Calculations on thermal ALD of NiSi on Ni/Si-terminated NiSi(111) from Ni(iPr-amd)2, then Si2H6 (doses: 10 Pa for 2 s then 100 Pa for 10 s, with 5 s purges, iPr-amd: N,N'-diisopropylacetamidinate) with a mean-field microkinetic model on optB88-vdW//rev-vdW-DF2 (worse than guessing on published processes) (remark: this model missed its lab check; growth from the precursor alone may be false; the precursor already loosens a ligand as it lands; the model has no sink for the precursor's carbon, so any that stays limits growth; no growth of NiSi, with solid SiC favoured; that may be false, as this functional puts deposition too far uphill; not yet steady) yield a net Ni atom uptake per ALD cycle at 100 °C of 0.0070 atoms/nm² and a net Si atom uptake per ALD cycle at 100 °C of 0.014 atoms/nm².
With a mean-field microkinetic model on r2SCAN+rVV10//rev-vdW-DF2 (worse than guessing on published processes), we obtain for NiSi2 growth by thermal ALD from nickel acetylacetonate, Ni(acac)2, and then SiH3Cl on silicon-terminated NiSi2(111) (doses: 10 Pa for 2 s then 100 Pa for 10 s, with 5 s purges, acac: acetylacetonate) (remark: this model missed its lab check; the model has no sink for the precursor's carbon, so any that stays limits growth; saturation is unsure, as dense layers rebuild the surface; no growth of NiSi2, with solid SiO2 favoured; that may be false, as this functional puts deposition too far uphill) a net Ni atom uptake per ALD cycle at 100 °C of 0.00 atoms/nm², a net Si atom uptake per ALD cycle at 100 °C of 0.00 atoms/nm², a net Ni atom uptake per ALD cycle at 300 °C of 0.00 atoms/nm², a net Si atom uptake per ALD cycle at 300 °C of 0.00 atoms/nm², a net Ni atom uptake per ALD cycle at 400 °C of 0.00 atoms/nm² and a net Si atom uptake per ALD cycle at 400 °C of 0.00 atoms/nm².
With a mean-field microkinetic model on rev-vdW-DF2 (worse than guessing on published processes), we obtain for thermal ALD of Ni2Si on Ni-terminated δ-Ni2Si(100) (axes b < a < c) from Ni(CH2CHCH2)Cp, then SiH3Cl (doses: 10 Pa for 2 s then 100 Pa for 10 s, with 5 s purges) (remark: this model missed its lab check; growth from the precursor alone may be false; the precursor already loosens a ligand as it lands; the model has no sink for the precursor's carbon, so any that stays limits growth; saturation is unsure, as dense layers rebuild the surface; no growth of Ni2Si, with solid C favoured; that may be false, as this functional puts deposition too far uphill; not yet steady) a net Ni atom uptake per ALD cycle at 200 °C of 0.00 atoms/nm² and a net Si atom uptake per ALD cycle at 200 °C of 0.033 atoms/nm².